a mean-field microkinetic model on rev-vdW-DF2 (worse than guessing on published processes) gives thermal atomic layer deposition of TiAl on Al-terminated γ-TiAl(110) using Ti(CH3CH(CH3)O)4 followed by AlI3 and then H2 (doses: 10 Pa for 2 s then 100 Pa for 10 s then 100 Pa for 10 s, with 5 s purges) (remark: this model missed its lab check; the model has no sink for the precursor's carbon, so any that stays limits growth; saturation is unsure, as dense layers rebuild the surface; etching, with solid C favoured; that may be false, as this functional puts deposition too far uphill; the amount may depend on the film's assumed reach) a net Al GPC at 400 °C of -7.5 atoms/nm² and a net Ti GPC at 400 °C of -7.5 atoms/nm².

a mean-field microkinetic model on optB88-vdW//rev-vdW-DF2 (worse than guessing on published processes) gives the thermal ALD recipe for CoAl on CoAl(110) (Al/Co termination, pulse 1: Co(acac)3, pulse 2: AlH(CH3)2) (doses: 10 Pa for 2 s then 100 Pa for 10 s, with 5 s purges, acac: acetylacetonate) (remark: this model missed its lab check; the model has no sink for the precursor's carbon, so any that stays limits growth; no growth of CoAl, with solid C favoured; that may be false, as this functional puts deposition too far uphill) a net Al GPC at 100 °C of 0.00 atoms/nm² and a net Co GPC at 100 °C of 0.00 atoms/nm².

a mean-field microkinetic model on optB88-vdW//rev-vdW-DF2 (worse than guessing on published processes) predicts that Al3Ti-on-Al3Ti(110) thermal ALD (Al-terminated starting surface, TiI4 pulse then Al(C2H5)3 pulse) (doses: 10 Pa for 2 s then 100 Pa for 10 s, with 5 s purges) (remark: this model missed its lab check; saturation is unsure, as dense layers rebuild the surface; no growth of Al3Ti, with solid TiC favoured; that may be false, as this functional puts deposition too far uphill) has a net Al GPC at 100 °C of 0.00 atoms/nm² and a net Ti GPC at 100 °C of 0.00 atoms/nm².

a mean-field microkinetic model on RPBE//rev-vdW-DF2 (worse than guessing on published processes) predicts that thermal ALD of CuAl2 on Al-terminated θ-CuAl2(001) from [CuI]3, then Al(CH3)3 (doses: 10 Pa for 2 s then 100 Pa for 10 s, with 5 s purges) (remark: this model missed its lab check; growth from the precursor alone may be false; saturation is unsure, as dense layers rebuild the surface; unlimited, CVD-like growth from an endless supply of gas, off the film's composition, with solid C favoured) has a net Al GPC at 300 °C of 0.32 atoms/nm², a net Cu GPC at 300 °C of 4.6 atoms/nm², a net Al GPC at 400 °C of 1.3 atoms/nm² and a net Cu GPC at 400 °C of 20 atoms/nm².

a mean-field microkinetic model on optB88-vdW//rev-vdW-DF2 (worse than guessing on published processes) predicts that the RhAl film grown by thermal ALD from successive Rh(CH2CHCH2)(CO)2, Al(CH3)2Cl and H2 exposures, in that order, on Al/Rh-terminated RhAl(110) (doses: 10 Pa for 2 s then 100 Pa for 10 s then 100 Pa for 10 s, with 5 s purges) (remark: this model missed its lab check; the model has no sink for the precursor's carbon, so any that stays limits growth; self-limited growth) has a net Al GPC at 400 °C of 6.9 atoms/nm² and a net Rh GPC at 400 °C of 6.1 atoms/nm².

a mean-field microkinetic model on optB88-vdW//rev-vdW-DF2 (worse than guessing on published processes) predicts that the three-pulse thermal ALD process for Al3Ta with TaI5 first, Al(CH3)3 second and H2 third on Al-terminated Al3Ta(110) (doses: 10 Pa for 2 s then 100 Pa for 10 s then 100 Pa for 10 s, with 5 s purges) (remark: this model missed its lab check; growth from the precursor alone may be false; saturation is unsure, as dense layers rebuild the surface; growth, with solid TaC favoured; the amount may depend on the film's assumed reach; the co-reactant alone keeps depositing its own metal) has a net Al GPC at 400 °C of 9.7 atoms/nm² and a net Ta GPC at 400 °C of 4.1 atoms/nm².

a mean-field microkinetic model on rev-vdW-DF2 (worse than guessing on published processes) gives the IrAl film grown by thermal ALD from successive IrF6, Al(CH3)2Cl and H2 exposures, in that order, on Al/Ir-terminated IrAl(110) (doses: 10 Pa for 2 s then 100 Pa for 10 s then 100 Pa for 10 s, with 5 s purges) (remark: this model missed its lab check; saturation is unsure, as dense layers rebuild the surface; no growth of IrAl, with solid AlF3 favoured; that may be false, as this functional puts deposition too far uphill; not yet steady) a net Al GPC at 100 °C of -0.0063 atoms/nm², a net Ir GPC at 100 °C of 0.00 atoms/nm², a net Al GPC at 200 °C of -0.071 atoms/nm² and a net Ir GPC at 200 °C of 0.042 atoms/nm².

a mean-field microkinetic model on RPBE//rev-vdW-DF2 (worse than guessing on published processes) gives thermal ALD of RuAl on Al-terminated RuAl(100) from RuCp2, then AlH(CH3)2 (doses: 10 Pa for 2 s then 100 Pa for 10 s, with 5 s purges) (remark: this model missed its lab check; the model has no sink for the precursor's carbon, so any that stays limits growth; the cycles deposit an excess of the co-reactant's metal; the co-reactant alone keeps depositing its own metal) a net Al GPC at 300 °C of 6.5 atoms/nm², a net Ru GPC at 300 °C of 0.00 atoms/nm², a net Al GPC at 400 °C of 430 atoms/nm² and a net Ru GPC at 400 °C of 0.00 atoms/nm².